DFT results

With rev-vdW-DF2//r2SCAN+rVV10, we obtain for Si(OEt)4 adsorbed on a free monolayer of MoS2, with one top S in 16 missing (coverage 0.72 per nm², intact) (remark: not checked against measurements) an Ead (negative values indicate attraction to the surface) of -0.74 eV.

With RPBE-D3//r2SCAN+rVV10, we obtain for SiH2(NHtBu)2 adsorbed on bare wurtzite ZnO(10-10) (coverage 0.54 per nm², intact) (remark: not checked against measurements; at best metastable, as a reacted form is lower in r2SCAN+rVV10) an Ead (negative values indicate attraction to the surface) of -3.08 eV.

Calculations on MoI4 adsorbed on Mo(110) precovered with 10.7 H per nm² (1.12 nm² cell) with optB88-vdW//rev-vdW-DF2 (remark: the same calculation in rev-vdW-DF2 missed its lab check on clean surfaces; it may split as it lands) yield an adsorption energy, with more negative values meaning stronger binding of -5.45 eV.

With r2SCAN+rVV10, we obtain for SiHMe3 adsorbed on α-cristobalite SiO2(101) with 4.9 F per nm² (coverage 0.61 per nm², intact) (remark: not checked against measurements) an Ead (negative values indicate attraction to the surface) of -0.39 eV.

Calculations on atomic Cl adsorbed on Al/Ir-terminated IrAl(110) precovered with 6.8 Al(CH3) per nm² (1.02 nm² cell) with optB88-vdW//rev-vdW-DF2 (remark: the same calculation in rev-vdW-DF2 missed its lab check on clean surfaces; the layer rearranges into a higher form than its reference, and a lower one may exist; an adsorbed state may be short-lived) yield an adsorption energy, with more negative values meaning stronger binding of -1.81 eV and a coverage-induced change in adsorption energy from the clean surface (positive if weaker) of 1.44 eV.

Calculations on Si2H6 adsorbed on the CH3O-precovered Si-terminated NbSi2(10-12) surface (7.8 CH3O/nm²) (1.53 nm² cell) with r2SCAN+rVV10//rev-vdW-DF2 (remark: the same calculation in rev-vdW-DF2 missed its lab check on clean surfaces; the surface itself rearranges; an adsorbed state may be short-lived; it may split as it lands) yield an adsorption energy, with more negative values meaning stronger binding of -0.27 eV.

Calculations on C2H4 on clean β-Ga2O3(010) (coverage 0.73 per nm², intact) with r2SCAN+rVV10 (remark: the surface is metastable, as it has a lower form; a bond of the surface opens) yield an Ead (negative values indicate attraction to the surface) of -1.93 eV.

With optB88-vdW//rev-vdW-DF2, we obtain for Al-terminated Ni2Al3(10-11) with adsorbed AlH2(acac) (acac: acetylacetonate) (remark: the same calculation in rev-vdW-DF2 missed its lab check; a bond is so stretched that an adsorbate may be little more than its pieces) an adsorption energy, with more negative values meaning stronger binding of -3.11 eV and an energy of formation from Al(s), CH4(g), H2O(g) and H2(g) of 0.78 eV.

Calculations on EtOH adsorbed on a free monolayer of MoSe2 (coverage 0.66 per nm², intact) with ωB97M-V//r2SCAN+rVV10 (remark: not checked against measurements) yield an Ead (negative values indicate attraction to the surface) of -0.33 eV.

With r2SCAN+rVV10, we obtain for ZrCl4 on fluorine-treated anatase TiO2(001), terminal F density 4.7 nm⁻² (coverage 0.78 per nm², intact) (remark: not checked against measurements; the real surface's reconstruction is left out) an Ead (negative values indicate attraction to the surface) of -2.19 eV.

With RPBE//rev-vdW-DF2, we obtain for cyclo[CH2CH2CH2CH2CH2CH2CH2CH2] adsorbed on Rh(100) (remark: the same calculation in rev-vdW-DF2 missed its lab check) an adsorption energy, with more negative values meaning stronger binding of 0.48 eV and a formation energy (reference species: CH4(g), H2(g)) of 7.27 eV.

With r2SCAN+rVV10//rev-vdW-DF2, we obtain for CH3OH adsorbed on the ZrAl3(110) surface, D0₂₃ structure, Al-terminated (remark: the same calculation in rev-vdW-DF2 missed its lab check) an adsorption energy, with more negative values meaning stronger binding of -0.87 eV and a formation energy (gas-phase references: CH4, H2O, H2) of 0.41 eV.

With r2SCAN+rVV10//rev-vdW-DF2, we obtain for Al(N(CH3)2)3 adsorbed on Al/Sc-terminated Al3Sc(111) precovered with 2.0 Me-amd per nm² (2.03 nm² cell, Me-amd: N,N'-dimethylacetamidinate) (remark: the same calculation in rev-vdW-DF2 missed its lab check on clean surfaces) an adsorption energy, with more negative values meaning stronger binding of -1.68 eV and a coverage-induced change in adsorption energy from the clean surface (positive if weaker) of 0.45 eV.

With RPBE-D3//r2SCAN+rVV10, we obtain for AsH3 adsorbed at the bare (001) face of monoclinic HfO2 (coverage 0.95 per nm², intact) (remark: not checked against measurements; the surface is metastable, as it has a lower form) an Ead (negative values indicate attraction to the surface) of -0.60 eV.

With rev-vdW-DF2, we obtain for HI adsorbed on Ru(0001) precovered with 1.3 cod per nm² (1.59 nm² cell, cod: 1,5-cyclooctadiene) (remark: this method missed its lab check on clean surfaces) an adsorption energy, with more negative values meaning stronger binding of -0.75 eV.

With HSE06-D3//r2SCAN+rVV10, we obtain for EtOH adsorbed on GaN(10-10), with one NH2 on each top Ga and one H on each top N (coverage 1.01 per nm², intact) (remark: not checked against measurements) an Ead (negative values indicate attraction to the surface) of -0.69 eV.